First-principles data

PET-MAD-S 1.6 (machine-learned potential) gives Ca2PbS3 in #164 a modulus of rigidity (Hill average) of 36.28 GPa, an E_VRH of 90.03 GPa, a C11 of 100.8 GPa, a C12 of 30.75 GPa, a C13 of 39.97 GPa and a C33 of 98.48 GPa.